First-principles data

Crystal; System; Functional; Result
the second intermediate in the aqueous cleavage of the B-N bond of B(OH)2-NHBH2 (a cluster model of boron nitride) by H3PO4; "3 further explicit waters, etchant at 1 mol/L, associative path; at this point: adduct"; B3LYP-D4/C-PCM; distance between the central B and the leaving N 1.502 Å
intermediate of the gas-phase ligand exchange Cu(iPr-amd) + BH3 → CuH + BH2N(C(CH3)(NCH(CH3)2))(CH(CH3)2); "singlet, with both the old and the new bonds; iPr-amd: N,N'-diisopropylacetamidinate"; ωB97X-D3(BJ); "d(B–N) for the bond formed by the reaction 1.56 Å; B-N Mayer bond order (bond formed by the reaction) 0.84"
the third transition state in the aqueous cleavage of the B-N bond of B(OH)2-NHSiH3 (a cluster model of SiBN) by HF; "3 further explicit waters, etchant at 1 mol/L, associative path; at this point: B-N breaks"; B3LYP-D4/C-PCM; "distance between the central B and the leaving N 2.314 Å; magnitude of the unstable-mode frequency 132 cm^-1"
the third transition state in the aqueous cleavage of the B-N bond of B(OH)2-NHSiH3 (a cluster model of SiBN) by OH⁻; "3 further explicit waters, etchant at 1 mol/L, associative path; at this point: B-N breaks"; B3LYP-D4/C-PCM; "distance between the central B and the leaving N 2.056 Å; magnitude of the unstable-mode frequency 257 cm^-1"
intermediate of the gas-phase ligand exchange Nb((CH3)3CN)(N(CH3)2)3 + BH3 → NbH((CH3)3CN)(N(CH3)2)2 + BH2N(CH3)2; singlet, with both the old and the new bonds; ωB97X-D3(BJ); "d(B–N) for the bond formed by the reaction 1.55 Å; B-N Mayer bond order (bond formed by the reaction) 0.87"
gaseous B(NCO)3⁻; doublet, anion of: tris(isocyanato)borane; ωB97X-D3(BJ); "distance from the boron centre to a ligand nitrogen atom 1.473 Å; angle subtended at B by two N atoms 116 degrees"
transition state of the gas-phase ligand exchange Ti(N(CH3)2)4 + BH3 → TiH(N(CH3)2)3 + BH2N(CH3)2; singlet path, step 2 of 2; ωB97X-D3(BJ); "d(B–N) for the bond formed by the reaction 1.42 Å; B-N Mayer bond order (bond formed by the reaction) 1.22"
an intermediate of the gas-phase ligand exchange Ir(Me-amd)(CO)2 + BH3 → IrH(CO)2 + BH2N(C(CH3)(NCH3))(CH3); "singlet, with both the old and the new bonds; Me-amd: N,N'-dimethylacetamidinate"; ωB97X-D3(BJ); "d(B–N) for the bond formed by the reaction 1.51 Å; B-N Mayer bond order (bond formed by the reaction) 0.96"
the first intermediate in the aqueous cleavage of the B-N bond of B(NH2)(OH)-NHB(NH2)2 (a cluster model of boron nitride) by F⁻; "3 further explicit waters, etchant at 1 mol/L, associative path; at this point: adduct"; B3LYP-D4/C-PCM; "distance between the central B and the leaving N 1.517 Å; B–F distance to the incoming group 1.490 Å; angle of the new bond relative to the bond to the leaving group 108 degrees"
intermediate in the aqueous cleavage of the B-N bond of B(OH)2-NHBH2 (a cluster model of boron nitride) by OH⁻; "3 further explicit waters, etchant at 1 mol/L, associative path; at this point: adduct"; B3LYP-D4/C-PCM; distance between the central B and the leaving N 1.545 Å
third transition state in the aqueous cleavage of the B-N bond of B(OH)2-NHBH2 (a cluster model of boron nitride) by H3PO4; "3 further explicit waters, etchant at 1 mol/L, associative path; at this point: 4 H transfers"; B3LYP-D4/C-PCM; "distance between the central B and the leaving N 1.589 Å; magnitude of the unstable-mode frequency 598 cm^-1"
intermediate in the aqueous cleavage of the B-N bond of B(OH)2-NHB(NH2)2 (a cluster model of boron nitride) by HF; "3 further explicit waters, etchant at 1 mol/L, associative path; at this point: adduct"; B3LYP-D4/C-PCM; "distance between the central B and the leaving N 1.649 Å; B–F distance to the incoming group 1.429 Å; angle of the new bond relative to the bond to the leaving group 103 degrees"
the first transition state in the aqueous cleavage of the B-N bond of B(OH)2-NHB(NH2)2 (a cluster model of boron nitride) by water (helped by H3PO4); "3 further explicit waters, etchant at 1 mol/L, associative path; at this point: B-O forms"; B3LYP-D4/C-PCM; "distance between the central B and the leaving N 1.556 Å; magnitude of the unstable-mode frequency 174 cm^-1; r(B–O, forming) 2.095 Å; ∠(forming bond, bond to LG) 91 degrees"
first transition state in the aqueous cleavage of the B-N bond of B(OH)2-NHSiH3 (a cluster model of SiBN) by acid hydrolysis with H3O⁺; "3 further explicit waters, etchant at 1 mol/L, associative path; at this point: B-O forms"; B3LYP-D4/C-PCM; "distance between the central B and the leaving N 1.559 Å; magnitude of the unstable-mode frequency 129 cm^-1; r(B–O, forming) 2.218 Å; ∠(forming bond, bond to LG) 90 degrees"
third intermediate in the aqueous cleavage of the B-N bond of B(NH2)(OH)-NHB(NH2)2 (a cluster model of boron nitride) by acid hydrolysis with H3O⁺; "3 further explicit waters, etchant at 1 mol/L, associative path; at this point: adduct"; B3LYP-D4/C-PCM; distance between the central B and the leaving N 1.608 Å
gaseous B(NMe2)(OiPr)2; -; PBE0-D3(BJ); "r(B-N) between the central atom and the ligand 1.410 Å; r(B-O) between the central atom and the ligand 1.380 Å; intrinsic atomic orbital charge on the central B 0.56 e; net Bader charge on the B center 2.33 e"
aqueous B(NH2)(OH)-NHB(NH2)2; before any attack on the bond shown by the dash; B3LYP-D4/C-PCM; distance between the central B and the leaving N 1.435 Å
the first transition state in the aqueous cleavage of the B-N bond of B(NH2)(OH)-NHB(NH2)2 (a cluster model of boron nitride) by HF with H3O⁺; "3 further explicit waters, etchant at 1 mol/L, its parts already together, associative path; at this point: B-F forms"; B3LYP-D4/C-PCM; "distance between the central B and the leaving N 1.429 Å; magnitude of the unstable-mode frequency 140 cm^-1; r(B–F, forming) 2.196 Å; ∠(forming bond, bond to LG) 101 degrees"
third transition state in the aqueous cleavage of the B-N bond of B(OH)2-NHSiH3 (a cluster model of SiBN) by acid hydrolysis with H3O⁺; "3 further explicit waters, etchant at 1 mol/L, associative path; at this point: B-N breaks"; B3LYP-D4/C-PCM; "distance between the central B and the leaving N 2.231 Å; magnitude of the unstable-mode frequency 192 cm^-1"
gas-phase formation of BCl2NHN(CH3)2 and HCl from BCl3 and (CH3)2NNH2 by protonolysis; -; ωB97X-D3(BJ); "d(B–N) of the new bond in the first product 1.39 Å; B-N Mayer BO (bond formed, product 1) 1.45; Hirshfeld charge of B in the first product 0.16 e; newly formed H–Cl bond distance in product 2 1.28 Å; Mayer bond order (MBO) of the newly formed H–Cl bond in the second product 0.99"
the third transition state in the aqueous cleavage of the B-N bond of B(NH2)(OH)-NHB(NH2)2 (a cluster model of boron nitride) by acid hydrolysis with H3O⁺; "3 further explicit waters, etchant at 1 mol/L, associative path; at this point: 3 H transfers"; B3LYP-D4/C-PCM; "distance between the central B and the leaving N 1.517 Å; magnitude of the unstable-mode frequency 576 cm^-1"
the second intermediate in the aqueous cleavage of the B-N bond of B(OH)2-NHB(NH2)2 (a cluster model of boron nitride) by HF2⁻; "3 further explicit waters, etchant at 1 mol/L, associative path; at this point: adduct"; B3LYP-D4/C-PCM; "distance between the central B and the leaving N 1.614 Å; B–F distance to the incoming group 1.480 Å; angle of the new bond relative to the bond to the leaving group 103 degrees"
the reactant complex of the gas-phase ligand exchange Rh(Me-amd)(CO)2 + BH3 → RhH(CO)2 + BH2N(C(CH3)(NCH3))(CH3); "singlet; Me-amd: N,N'-dimethylacetamidinate"; ωB97X-D3(BJ); "d(B–N) for the bond formed by the reaction 1.64 Å; B-N Mayer bond order (bond formed by the reaction) 0.67"
gaseous B(NMe2)2; name: bis(dimethylamido)boron; ωB97X-D3(BJ); "distance from the boron centre to a ligand nitrogen atom 1.408 Å; angle subtended at B by two N atoms 129 degrees"